Relaxed structures from a DFT study of these cases:
- a Ga vacancy with added 3 H near the interface of SiO2 on the polar faces of GaN
- a Ga vacancy near the interface of SiO2 on the polar faces of GaN

They can include metastable forms and reference structures, such as a clean host or a free molecule. Learned potentials proposed many of the starting structures, and made any amorphous part.

A periodic cell (Ga78H9N75O73Si33), relaxed in r2SCAN:
268
Lattice="11.4786 0 0 -0.4415 11.4701 0 0.483 -0.349 25.1699" pbc="T T T"
N 2.291 8.858 0.427
N 8.45 7.211 0.504
N 4.585 11.121 0.594
N 9.371 4.19 0.693
N 6.241 4.889 0.738
N 3.212 5.742 0.708
N 0.105 6.488 0.707
N 5.402 8.019 0.677
N 1.876 0.47 0.839
N 0.997 3.476 0.841
N 10.697 9.57 0.819
N 7.713 10.361 0.833
N 10.304 1.195 0.9
N 7.19 1.933 0.887
N 4.1 2.732 0.955
Ga 4.062 9.355 1.208
Ga 3.707 0.892 1.337
Ga 8.007 5.441 1.262
Ga 1.867 7.07 1.253
Ga 10.242 7.743 1.252
Ga 7.189 8.556 1.319
Ga 1.014 10.099 1.31
Ga 6.752 0.12 1.376
Ga 8.968 2.439 1.433
Ga 2.751 4.003 1.426
Ga 11.111 4.748 1.357
Ga 4.988 6.21 1.363
Ga 0.552 1.711 1.497
Ga 5.871 3.191 1.514
Ga 9.443 10.896 1.492
N 8.051 5.502 3.248
N 1.881 7.052 3.235
N 10.236 7.782 3.241
N 4.078 9.325 3.209
N 6.745 0.126 3.333
N 3.663 0.901 3.317
N 11.135 4.73 3.316
N 4.975 6.26 3.305
N 7.178 8.541 3.269
N 1.003 10.079 3.271
N 0.569 1.684 3.417
N 8.942 2.444 3.384
N 5.858 3.192 3.427
N 2.752 3.982 3.358
N 9.403 10.85 3.414
Ga 3.198 5.776 3.928
Ga 0.104 6.53 3.901
Ga 8.49 7.269 3.942
Ga 5.405 8.056 3.912
Ga 2.329 8.822 3.909
Ga 10.726 9.545 3.947
Ga 4.535 11.095 3.937
Ga 1.899 0.383 3.957
Ga 10.275 1.173 4.024
Ga 7.182 1.903 4.004
Ga 4.072 2.687 3.992
Ga 0.987 3.48 3.993
Ga 9.364 4.247 3.961
Ga 6.31 4.997 3.963
Ga 7.621 10.315 3.975
N 1.885 0.383 5.914
N 7.169 1.915 5.942
N 4.069 2.701 5.946
N 0.988 3.463 5.926
N 9.363 4.247 5.914
N 6.303 4.995 5.908
N 3.208 5.762 5.874
N 0.114 6.527 5.876
N 8.485 7.28 5.9
N 5.406 8.052 5.885
N 2.325 8.831 5.87
N 10.73 9.558 5.902
N 7.618 10.317 5.923
N 4.537 11.111 5.898
N 10.275 1.161 5.971
Ga 3.641 0.902 6.544
Ga 8.933 2.454 6.538
Ga 5.855 3.214 6.55
Ga 11.139 4.735 6.527
Ga 4.973 6.262 6.507
Ga 1.895 7.041 6.493
Ga 10.247 7.791 6.545
Ga 4.089 9.33 6.494
Ga 6.752 0.126 6.565
Ga 0.582 1.672 6.562
Ga 2.74 3.998 6.551
Ga 8.045 5.515 6.592
Ga 7.163 8.545 6.636
Ga 0.998 10.083 6.566
Ga 9.391 10.815 6.555
N 1.934 7.045 8.427
N 6.769 0.135 8.526
N 3.632 0.919 8.501
N 0.604 1.668 8.522
N 8.925 2.456 8.467
N 5.848 3.21 8.503
N 2.719 4.019 8.498
N 11.145 4.714 8.473
N 4.977 6.164 8.471
N 10.255 7.788 8.5
N 4.054 9.415 8.466
N 1.016 10.088 8.55
N 9.423 10.812 8.505
N 8.033 5.505 8.561
N 7.151 8.547 8.552
H 5.346 7.081 8.734
H 4.87 8.842 8.704
Ga 10.263 1.166 9.016
Ga 0.152 6.522 8.997
Ga 7.177 1.934 9.131
Ga 4.048 2.736 9.063
Ga 9.377 4.225 9.128
Ga 2.323 8.787 9.14
Ga 4.551 11.186 9.12
Ga 1.902 0.396 9.22
Ga 0.977 3.458 9.181
Ga 6.292 4.948 9.242
Ga 3.205 5.777 9.187
Ga 8.445 7.319 9.194
Ga 10.734 9.539 9.196
Ga 7.646 10.274 9.17
H 5.709 7.975 10.472
N 10.245 1.187 10.896
N 0.247 6.517 10.866
N 3.998 2.757 10.951
N 7.138 1.945 11.086
N 9.368 4.206 11.069
N 3.251 5.769 11.111
N 2.4 8.793 11.085
N 7.757 10.354 11.141
N 4.552 11.15 11.104
N 0.913 3.429 11.21
N 8.52 7.271 11.197
N 10.806 9.485 11.246
N 1.939 0.403 11.285
N 6.228 4.947 11.261
N 5.524 8.047 11.483
Ga 4.135 9.356 11.496
Ga 11.117 4.84 11.607
Ga 6.823 0.148 11.713
Ga 3.755 1.046 11.742
Ga 0.445 1.574 11.704
Ga 8.934 2.417 11.667
Ga 5.734 3.105 11.729
Ga 10.365 7.592 11.656
Ga 9.553 10.909 11.678
Ga 2.726 3.995 11.795
Ga 8.034 5.45 11.774
Ga 1.909 6.996 11.791
Ga 1.105 10.031 11.911
Ga 4.921 6.21 12.033
Ga 7.362 8.631 11.992
O 10.652 6.031 13.062
O 10.961 0.324 13.195
O 4.895 2.037 13.211
H 2.746 3.959 13.321
H 1.704 6.94 13.3
O 8.95 2.007 13.435
O 6.201 11.258 13.448
O 8.196 5.305 13.566
O 1.504 9.763 13.651
O 4.812 6.311 13.848
O 7.489 8.944 13.776
Si 9.619 5.581 14.248
Si 9.835 0.946 14.262
Si 7.095 10.37 14.449
Si 4.97 2.431 14.813
O 8.495 11.168 14.791
O 6.077 3.635 14.873
O 3.2 8.084 14.904
Si 2.406 9.495 14.945
O 10.147 4.257 14.986
O 3.558 10.651 14.968
Si 3.936 6.665 15.159
O 3.521 2.93 15.325
O 9.634 6.836 15.273
O 2.8 5.503 15.367
O 10.604 1.691 15.471
O 0.991 3.509 15.705
O 6.111 10.254 15.746
O 5.438 1.208 15.751
Si 10.903 3.212 15.952
Si 2.502 4.024 15.952
O 7.378 5.847 16.032
Si 4.741 11.09 15.993
Si 6.791 4.317 16.164
O 1.541 9.555 16.296
Si 8.53 6.947 16.438
O 4.787 6.793 16.571
O 7.916 3.299 16.711
O 8.194 8.523 16.666
O 10.507 9.873 16.858
O 5.633 4.442 17.299
O 10.361 3.347 17.49
O 2.658 4.081 17.537
Si 0.502 9.591 17.507
Si 9.029 9.65 17.496
O 4.221 10.815 17.498
O 8.119 10.974 17.689
Si 5.282 5.927 17.875
O 9.129 6.464 17.863
Si 8.827 3.201 18.058
O 0.529 8.168 18.304
O 0.924 10.796 18.526
O 6.616 6.426 18.696
O 8.575 1.818 18.837
Si 2.757 4.857 18.933
O 4.079 5.801 18.941
Si 4.876 -0.172 19.029
Si 8.013 0.314 19
O 9.381 9.189 19.015
O 6.422 0.273 19.146
O 8.367 4.362 19.102
Si 8.152 5.971 19.065
O 1.466 5.8 19.184
O 3.994 1.168 19.285
Si 1.002 7.297 19.59
O 2.889 3.659 19.988
O 4.026 10.052 20.009
Si 1.197 -0.143 20.058
O 2.285 8.037 20.236
O 1.647 1.395 20.289
Si 3.123 2.099 20.299
O 8.147 11.07 20.345
Si 9.436 10.101 20.363
O 8.616 6.628 20.456
O 10.694 11.107 20.47
O 11.248 7.129 20.651
Si 2.873 9.372 20.94
O 1.673 10.45 21.052
Si 9.788 7.364 21.3
O 9.502 8.951 21.481
O 3.961 2.191 21.674
O 5.349 0.033 22.324
O 3.246 8.932 22.466
Si 4.834 1.47 22.804
O 9.671 6.751 22.823
O 5.733 8.955 23.392
O 4.915 4.463 23.5
O 11.061 4.582 23.53
O 1.118 7.645 23.495
O 6.049 2.232 23.571
O 9.771 2.224 23.61
O 8.361 4.413 23.621
O 2.322 5.042 23.55
O 6.975 6.56 23.645
O 1.116 1.191 23.718
O 7.786 -0.25 23.79
O 4.276 6.905 23.788
O 8.321 8.634 23.817
Si 2.282 8.702 23.772
Ga 5.6 10.693 23.771
O 9.911 10.651 23.814
O 3.697 1.025 23.945
Ga 0.755 5.896 23.916
Si 8.53 7.049 23.933
O 1.631 10.199 23.863
Si 9.787 3.764 24.038
Ga 6.602 4.003 23.959
Ga 10.851 0.892 24.096
Si 3.772 5.38 24.08
Si 5.734 7.556 24.076
Si 2.304 0.278 24.249
Si 8.444 10.168 24.233
H 7.646 1.552 25.031
H 1.487 3.072 24.987
H 11.122 9.342 24.972
H 4.663 2.411 25.11

A periodic cell (Ga78H9N75O73Si33), relaxed in r2SCAN:
268
Lattice="11.4786 0 0 -0.4415 11.4701 0 0.483 -0.349 25.1699" pbc="T T T"
N 2.3 8.863 0.426
N 8.457 7.217 0.506
N 4.591 11.129 0.595
N 9.379 4.197 0.692
N 6.247 4.896 0.736
N 3.221 5.747 0.707
N 0.115 6.493 0.706
N 5.409 8.027 0.678
N 1.884 0.478 0.839
N 1.008 3.484 0.843
N 10.706 9.578 0.814
N 7.72 10.37 0.835
N 10.313 1.205 0.898
N 7.195 1.944 0.889
N 4.108 2.741 0.959
Ga 10.253 7.749 1.245
Ga 4.07 9.362 1.208
Ga 3.715 0.902 1.339
Ga 8.012 5.445 1.262
Ga 1.878 7.074 1.255
Ga 7.196 8.563 1.318
Ga 1.025 10.106 1.307
Ga 6.757 0.132 1.373
Ga 8.974 2.447 1.432
Ga 2.76 4.013 1.434
Ga 11.119 4.753 1.357
Ga 4.995 6.217 1.364
Ga 0.561 1.72 1.496
Ga 5.877 3.204 1.522
Ga 9.454 10.905 1.484
N 8.055 5.505 3.248
N 1.894 7.056 3.236
N 10.251 7.788 3.233
N 4.085 9.333 3.209
N 6.749 0.139 3.332
N 3.672 0.911 3.32
N 11.142 4.735 3.315
N 4.984 6.27 3.302
N 7.188 8.55 3.271
N 1.013 10.087 3.268
N 0.579 1.694 3.416
N 8.948 2.45 3.384
N 5.864 3.208 3.434
N 2.763 3.994 3.365
N 9.416 10.861 3.407
Ga 3.217 5.786 3.95
Ga 0.118 6.533 3.897
Ga 8.508 7.269 3.92
Ga 5.409 8.059 3.911
Ga 2.335 8.826 3.907
Ga 10.736 9.553 3.938
Ga 4.54 11.101 3.937
Ga 1.908 0.392 3.957
Ga 10.285 1.184 4.02
Ga 7.185 1.918 4.007
Ga 4.08 2.698 4.002
Ga 0.999 3.49 3.996
Ga 9.371 4.253 3.96
Ga 6.309 5.015 3.985
Ga 7.632 10.334 3.953
N 1.893 0.391 5.914
N 7.169 1.926 5.945
N 0.999 3.473 5.928
N 9.368 4.251 5.912
N 6.301 5.02 5.926
N 3.232 5.78 5.889
N 0.125 6.527 5.871
N 8.511 7.279 5.881
N 5.421 8.068 5.884
N 2.329 8.835 5.866
N 10.739 9.564 5.894
N 7.634 10.34 5.908
N 4.541 11.115 5.901
N 10.285 1.171 5.968
N 4.075 2.71 5.953
Ga 3.649 0.911 6.549
Ga 8.935 2.459 6.536
Ga 11.145 4.737 6.528
Ga 1.908 7.042 6.499
Ga 10.271 7.793 6.529
Ga 7.193 8.554 6.509
Ga 4.092 9.332 6.492
Ga 9.409 10.828 6.539
Ga 6.751 0.137 6.557
Ga 0.594 1.684 6.562
Ga 5.856 3.238 6.564
Ga 2.753 4.018 6.566
Ga 8.048 5.515 6.59
Ga 4.984 6.292 6.635
Ga 1.006 10.09 6.561
N 1.928 7.04 8.43
N 6.763 0.13 8.522
N 3.644 0.903 8.506
N 0.603 1.668 8.522
N 8.92 2.445 8.466
N 5.85 3.232 8.513
N 2.715 4.021 8.508
N 11.135 4.708 8.474
N 4.993 6.308 8.546
N 10.275 7.791 8.488
N 7.293 8.565 8.477
N 4.022 9.386 8.464
N 0.995 10.1 8.544
N 9.421 10.806 8.495
N 8.035 5.503 8.559
H 6.39 8.167 8.743
H 4.629 8.598 8.709
Ga 10.268 1.169 9.014
Ga 0.169 6.506 8.996
Ga 7.16 1.952 9.13
Ga 4.051 2.742 9.06
Ga 9.366 4.212 9.128
Ga 2.28 8.786 9.132
Ga 4.55 11.148 9.125
Ga 1.906 0.399 9.22
Ga 0.981 3.463 9.18
Ga 6.224 5.042 9.229
Ga 3.277 5.803 9.182
Ga 8.544 7.253 9.201
Ga 10.735 9.54 9.202
Ga 7.667 10.348 9.18
H 5.528 7.783 10.481
N 10.234 1.17 10.895
N 3.987 2.745 10.949
N 0.23 6.507 10.865
N 7.127 1.933 11.083
N 9.354 4.194 11.072
N 3.235 5.754 11.128
N 2.377 8.785 11.076
N 7.74 10.343 11.129
N 4.54 11.13 11.106
N 0.898 3.42 11.21
N 8.514 7.257 11.182
N 10.793 9.474 11.248
N 1.93 0.395 11.286
N 6.21 4.944 11.278
N 5.49 8.014 11.483
Ga 4.113 9.336 11.491
Ga 11.104 4.831 11.604
Ga 6.804 0.143 11.713
Ga 3.748 1.038 11.742
Ga 0.436 1.568 11.696
Ga 8.922 2.404 11.667
Ga 5.724 3.104 11.718
Ga 10.36 7.58 11.673
Ga 9.543 10.897 11.687
Ga 2.713 3.983 11.794
Ga 8.013 5.431 11.775
Ga 1.897 6.983 11.788
Ga 1.096 10.024 11.912
Ga 7.327 8.607 11.956
Ga 4.893 6.176 12.075
O 10.637 6.036 13.06
O 10.945 0.304 13.197
O 4.888 2.023 13.209
H 2.725 3.919 13.322
H 1.676 6.955 13.297
O 8.932 1.982 13.432
O 6.193 11.248 13.445
O 8.187 5.305 13.568
O 7.47 8.928 13.74
O 1.492 9.754 13.652
O 4.805 6.286 13.888
Si 9.611 5.574 14.249
Si 9.818 0.925 14.263
Si 7.082 10.346 14.437
Si 4.965 2.417 14.81
O 8.483 11.14 14.786
O 6.071 3.623 14.872
O 3.18 8.07 14.914
Si 2.393 9.485 14.946
O 10.15 4.243 14.968
O 3.549 10.637 14.963
Si 3.914 6.652 15.183
O 3.518 2.919 15.33
O 9.628 6.82 15.284
O 2.777 5.491 15.385
O 10.584 1.676 15.471
O 5.436 1.192 15.744
O 0.984 3.481 15.708
O 6.098 10.228 15.733
Si 10.893 3.198 15.946
Si 2.493 4.004 15.959
O 7.36 5.844 16.033
Si 4.735 11.075 15.986
Si 6.776 4.313 16.163
O 1.528 9.556 16.296
Si 8.517 6.938 16.441
O 4.761 6.788 16.597
O 7.907 3.299 16.709
O 8.184 8.516 16.659
O 10.495 9.87 16.858
O 5.619 4.435 17.299
O 10.35 3.342 17.483
O 2.648 4.059 17.545
Si 0.49 9.59 17.507
Si 9.016 9.644 17.491
O 4.216 10.805 17.493
O 8.102 10.966 17.684
Si 5.267 5.913 17.889
O 9.112 6.46 17.868
Si 8.818 3.196 18.056
O 0.52 8.168 18.305
O 0.911 10.796 18.525
O 6.603 6.411 18.709
O 8.567 1.81 18.83
Si 2.739 4.841 18.938
Si 4.863 -0.174 19.023
Si 8 0.309 18.995
O 4.069 5.776 18.958
O 9.365 9.182 19.011
O 6.408 0.274 19.143
O 8.362 4.353 19.105
Si 8.142 5.962 19.072
O 1.452 5.793 19.174
O 3.978 1.164 19.277
Si 0.996 7.291 19.586
O 2.857 3.648 19.998
O 4.013 10.052 20.006
Si 1.184 -0.155 20.061
O 2.286 8.021 20.23
O 1.641 1.377 20.307
Si 3.113 2.09 20.302
O 8.132 11.064 20.341
Si 9.422 10.096 20.358
O 8.612 6.617 20.462
O 10.678 11.102 20.466
O 11.245 7.128 20.651
Si 2.865 9.36 20.935
O 1.652 10.423 21.049
Si 9.784 7.361 21.3
O 9.491 8.947 21.478
O 3.967 2.189 21.667
O 5.353 0.036 22.326
O 3.248 8.927 22.459
Si 4.841 1.475 22.802
O 9.675 6.755 22.825
O 5.737 8.961 23.392
O 4.922 4.468 23.497
O 11.068 4.588 23.529
O 2.329 5.049 23.548
O 1.121 7.653 23.498
O 6.058 2.238 23.566
O 9.778 2.231 23.608
O 8.368 4.419 23.621
O 6.98 6.566 23.645
O 1.124 1.195 23.717
O 7.791 -0.244 23.792
O 4.283 6.911 23.789
O 8.326 8.64 23.823
Si 2.29 8.705 23.771
Ga 5.604 10.699 23.772
O 9.916 10.659 23.814
O 3.705 1.037 23.946
Ga 0.763 5.902 23.916
Si 8.534 7.054 23.936
O 1.647 10.207 23.862
Si 9.794 3.771 24.037
Ga 6.608 4.008 23.959
Ga 10.859 0.9 24.094
Si 3.78 5.384 24.08
Si 5.74 7.562 24.076
Si 2.314 0.286 24.249
Si 8.45 10.175 24.234
H 7.648 1.567 25.032
H 1.501 3.082 24.989
H 11.133 9.349 24.967
H 4.671 2.421 25.114

A periodic cell (Ga78H9N75O73Si33, charge +2), relaxed in r2SCAN:
268
Lattice="11.4786 0 0 -0.4415 11.4701 0 0.483 -0.349 25.1699" pbc="T T T"
N 2.304 8.849 0.422
N 8.46 7.204 0.504
N 4.596 11.114 0.593
N 9.382 4.184 0.692
N 6.25 4.886 0.734
N 3.225 5.734 0.705
N 0.117 6.481 0.699
N 5.411 8.013 0.672
N 1.889 0.461 0.84
N 1.009 3.47 0.839
N 10.71 9.562 0.818
N 7.724 10.357 0.839
N 10.317 1.19 0.897
N 7.199 1.93 0.884
N 4.107 2.722 0.948
Ga 1.877 7.064 1.24
Ga 10.254 7.735 1.235
Ga 4.071 9.347 1.196
Ga 3.719 0.881 1.332
Ga 11.122 4.742 1.344
Ga 8.018 5.435 1.251
Ga 7.199 8.551 1.306
Ga 1.03 10.088 1.302
Ga 6.761 0.117 1.366
Ga 8.98 2.433 1.422
Ga 2.761 3.997 1.418
Ga 4.997 6.209 1.355
Ga 0.566 1.704 1.486
Ga 5.878 3.187 1.502
Ga 9.459 10.891 1.477
N 8.06 5.495 3.246
N 1.893 7.047 3.233
N 10.251 7.777 3.234
N 4.089 9.319 3.204
N 6.751 0.125 3.33
N 3.677 0.89 3.321
N 11.146 4.724 3.312
N 4.983 6.256 3.303
N 7.189 8.538 3.269
N 1.021 10.07 3.273
N 0.584 1.677 3.413
N 8.951 2.439 3.381
N 5.865 3.19 3.421
N 2.764 3.973 3.355
N 9.423 10.847 3.407
Ga 3.207 5.767 3.922
Ga 0.119 6.523 3.891
Ga 8.509 7.259 3.916
Ga 5.411 8.053 3.901
Ga 2.35 8.812 3.916
Ga 10.745 9.538 3.936
Ga 7.639 10.322 3.945
Ga 4.546 11.078 3.944
Ga 1.914 0.373 3.955
Ga 10.289 1.17 4.014
Ga 7.19 1.901 3.996
Ga 4.083 2.676 3.989
Ga 0.999 3.473 3.985
Ga 9.376 4.24 3.953
Ga 6.318 4.992 3.957
N 1.892 0.378 5.915
N 7.169 1.92 5.938
N 4.072 2.694 5.946
N 0.99 3.461 5.923
N 9.364 4.249 5.911
N 6.302 4.999 5.909
N 3.21 5.756 5.872
N 0.118 6.522 5.873
N 8.503 7.275 5.886
N 5.421 8.05 5.883
N 2.344 8.823 5.881
N 10.744 9.557 5.897
N 7.637 10.335 5.903
N 4.546 11.093 5.908
N 10.283 1.167 5.965
Ga 8.933 2.455 6.534
Ga 5.852 3.218 6.55
Ga 2.741 3.99 6.548
Ga 11.14 4.732 6.526
Ga 4.969 6.263 6.507
Ga 1.897 7.038 6.495
Ga 10.264 7.793 6.533
Ga 7.19 8.559 6.51
Ga 9.412 10.825 6.54
Ga 6.751 0.133 6.56
Ga 3.65 0.889 6.553
Ga 0.591 1.671 6.562
Ga 8.043 5.514 6.585
Ga 4.107 9.314 6.591
Ga 1.014 10.078 6.575
N 1.913 7.041 8.431
N 6.765 0.147 8.521
N 3.639 0.912 8.504
N 0.605 1.666 8.52
N 8.915 2.457 8.463
N 5.836 3.241 8.503
N 2.699 4 8.498
N 11.132 4.715 8.475
N 4.932 6.181 8.475
N 10.241 7.799 8.495
N 7.271 8.608 8.48
N 4.067 9.37 8.507
N 9.44 10.818 8.492
N 8.016 5.517 8.557
N 1.001 10.09 8.555
H 5.036 7.157 8.753
H 6.296 8.473 8.751
Ga 10.27 1.178 9.02
Ga 0.145 6.521 9.002
Ga 7.157 1.952 9.136
Ga 4.048 2.723 9.07
Ga 9.364 4.221 9.133
Ga 2.361 8.795 9.13
Ga 4.546 11.11 9.119
Ga 1.91 0.392 9.235
Ga 0.962 3.449 9.195
Ga 3.167 5.749 9.188
Ga 8.502 7.277 9.22
Ga 10.742 9.541 9.223
Ga 7.69 10.386 9.186
Ga 6.266 4.982 9.26
H 5.587 7.909 10.488
N 10.227 1.188 10.894
N 0.219 6.523 10.869
N 3.976 2.767 10.954
N 7.119 1.955 11.083
N 9.347 4.212 11.069
N 3.224 5.774 11.119
N 2.371 8.798 11.087
N 7.74 10.362 11.13
N 4.537 11.158 11.106
N 0.887 3.43 11.223
N 8.5 7.276 11.187
N 1.925 0.409 11.288
N 6.205 4.958 11.266
N 10.785 9.487 11.259
N 5.495 8.042 11.498
Ga 4.111 9.364 11.477
Ga 11.092 4.848 11.623
Ga 6.796 0.162 11.722
Ga 0.421 1.566 11.734
Ga 8.916 2.42 11.674
Ga 5.714 3.111 11.746
Ga 10.348 7.597 11.698
Ga 9.538 10.918 11.701
Ga 3.744 1.049 11.756
Ga 2.704 3.993 11.798
Ga 8.01 5.453 11.787
Ga 1.887 7.012 11.779
Ga 1.09 10.039 11.927
Ga 7.332 8.637 11.987
Ga 4.897 6.208 12.068
O 10.62 6.062 13.059
O 10.961 0.35 13.192
O 4.885 2.04 13.206
H 2.729 3.979 13.328
H 1.658 6.965 13.295
O 8.932 2.002 13.432
O 6.202 11.259 13.447
O 8.178 5.319 13.568
O 1.474 9.766 13.661
O 7.482 8.945 13.76
O 4.803 6.296 13.869
Si 9.824 0.955 14.273
Si 9.599 5.593 14.264
Si 7.091 10.368 14.453
Si 4.959 2.436 14.819
O 8.501 11.156 14.771
O 6.066 3.638 14.868
O 3.171 8.073 14.872
Si 2.391 9.495 14.949
O 10.146 4.256 14.954
O 3.555 10.638 14.953
Si 3.913 6.666 15.172
O 3.503 2.938 15.308
O 9.622 6.841 15.286
O 2.774 5.502 15.354
O 10.586 1.7 15.477
O 5.421 1.205 15.742
O 0.977 3.51 15.703
O 6.104 10.255 15.741
Si 10.889 3.224 15.955
Si 2.485 4.024 15.956
O 7.364 5.855 16.028
Si 4.729 11.086 15.99
Si 6.775 4.325 16.167
O 1.54 9.555 16.303
Si 8.513 6.955 16.451
O 4.756 6.804 16.58
O 7.9 3.307 16.709
O 8.18 8.532 16.664
O 10.5 9.869 16.852
O 5.61 4.455 17.291
O 10.341 3.373 17.484
O 2.652 4.092 17.537
Si 0.491 9.587 17.509
Si 9.024 9.654 17.497
O 4.206 10.811 17.491
O 8.116 10.98 17.683
Si 5.266 5.936 17.883
O 9.112 6.472 17.873
Si 8.811 3.211 18.06
O 0.522 8.161 18.296
O 0.907 10.786 18.535
O 6.601 6.434 18.698
O 8.571 1.823 18.831
Si 2.745 4.863 18.939
O 4.066 5.809 18.95
Si 4.869 -0.165 19.019
Si 8.006 0.321 18.992
O 9.378 9.194 19.016
O 6.412 0.283 19.131
O 8.344 4.366 19.105
Si 8.135 5.975 19.073
O 1.454 5.801 19.196
O 3.981 1.171 19.277
Si 0.992 7.3 19.589
O 2.883 3.662 19.988
O 4.024 10.066 20.014
Si 1.18 -0.142 20.061
O 2.271 8.047 20.241
O 1.623 1.4 20.277
Si 3.099 2.097 20.281
O 8.133 11.076 20.341
Si 9.42 10.105 20.364
O 8.601 6.625 20.468
O 10.683 11.102 20.492
O 11.239 7.143 20.653
Si 2.864 9.383 20.93
O 1.674 10.47 21.062
Si 9.777 7.371 21.294
O 9.471 8.954 21.487
O 3.924 2.171 21.673
O 5.42 0.061 22.305
O 3.252 8.955 22.465
Si 4.822 1.47 22.783
O 9.684 6.755 22.825
O 5.728 8.951 23.389
O 4.93 4.458 23.49
O 11.078 4.561 23.529
O 1.135 7.627 23.487
O 9.765 2.209 23.622
O 6.025 2.254 23.558
O 8.381 4.416 23.619
O 2.33 5.016 23.555
O 6.981 6.544 23.645
O 1.133 1.193 23.728
O 7.792 -0.25 23.806
O 4.287 6.891 23.776
O 8.304 8.626 23.833
Si 2.285 8.697 23.758
O 9.921 10.639 23.824
Ga 5.608 10.687 23.77
O 3.724 0.962 23.931
Ga 6.625 4.035 23.947
Ga 0.763 5.883 23.894
Si 8.538 7.041 23.926
O 1.606 10.18 23.877
Si 9.801 3.753 24.031
Ga 10.865 0.883 24.079
Si 3.777 5.37 24.075
Si 5.743 7.548 24.065
Si 2.309 0.258 24.244
Si 8.452 10.161 24.233
H 7.668 1.546 25.027
H 1.498 3.067 24.984
H 11.142 9.335 24.97
H 4.672 2.398 25.103
